{"compound": "W₂Co₆Al₃Cu", "space_group": "I4mm", "method": "r2SCAN", "remark": "doubtful: the cells may be in different spin or electronic states, so their differences needn't come from the stated change", "alloy formation enthalpy from the P4/mmm parent compounds WCo₃Al₂ and WCo₃Cu₂ [meV atom⁻¹]": 30.78}